Q: What does DFT-r2SCAN give for vacancy-ordered double perovskite Cs2GeCl6 (space group Fm-3m) (on the lattice of Cs2SnCl6)?
A: The mean nearest-neighbor separation is 2.628 Å and the average of the 6 shortest interatomic distances from the Ge site is 2.318 Å.

Experimentally, BAs (F-43m) has a = 4.777 Å (cubic, 298 K).
Q: What does DFT-PBEsol give for cubic boron arsenide?
A: The mean nearest-neighbor separation is 2.070 Å, the a is 4.780 Å and the average of the 4 shortest interatomic distances from the B site is 2.070 Å.

Task: estimate the DFT-r2SCAN result for ZrC2 (space group P6/mmm) (on the lattice of ZrB2).
Answer: mean nearest-neighbor separation 2.069 Å and average of the 3 shortest interatomic distances from the C site 1.829 Å

Task: estimate the DFT-PBEsol result for LiAg (space group Pm-3m) (fixed MgAg cell).
Answer: mean nearest-neighbor separation 2.844 Å and average of the 8 shortest interatomic distances from the Li site 2.844 Å

Q: What does DFT-PBEsol give for tantalum phosphide (space group P6$_{3}$/mmc) (fixed VP cell)?
A: The mean nearest-neighbor separation is 2.369 Å and the average of the 6 shortest interatomic distances from the Ta site is 2.369 Å.

Task: estimate the DFT-PBEsol result for LuPd$_{2}$In (space group Fm-3m) (fixed ScPd$_{2}$In cell).
Answer: mean nearest-neighbor separation 2.808 Å and average of the 8 shortest interatomic distances from the Lu site 2.808 Å

Task: estimate the DFT-PBEsol result for discandium carbide (space group R-3m) (fixed Y$_{2}$C cell).
Answer: mean nearest-neighbor separation 2.362 Å and average of the 3 shortest interatomic distances from the Sc site 2.362 Å

Q: What does DFT-PBEsol give for tantalum carbide (space group P-6m2) (fixed WC cell)?
A: The mean nearest-neighbor separation is 2.193 Å and the average of the 6 shortest interatomic distances from the Ta site is 2.193 Å.

Task: estimate the DFT-r2SCAN result for YMgGe (space group P63/mmc) (on the lattice of YAuGe).
Answer: mean nearest-neighbor separation 2.754 Å and average of the 3 shortest interatomic distances from the Mg site 2.553 Å

Task: estimate the DFT-PBEsol result for ε-dititanium nitride (space group P4$_{2}$/mnm) (uniaxial strain ∥ [110]: +2.4%, transverse dimensions constant).
Answer: mean nearest-neighbor separation 2.064 Å, minimum first-shell distance around N 2.054 Å and maximum distance from N to its first-shell neighbors 2.111 Å

Q: What does DFT-PBEsol give for In$_{2}$AlN$_{3}$ (space group P3m1) (fixed Ga$_{2}$AlN$_{3}$ cell)?
A: The mean nearest-neighbor separation is 1.884 Å and the average of the 4 shortest interatomic distances from the In site is 1.986 Å.

Task: estimate the DFT-PBEsol result for antifluorite beryllium carbide (under biaxial strain of +1.6% in the (001) plane, other dimensions fixed).
Answer: mean nearest-neighbor separation 1.886 Å, minimum first-shell distance around C 1.886 Å and maximum distance from C to its first-shell neighbors 1.886 Å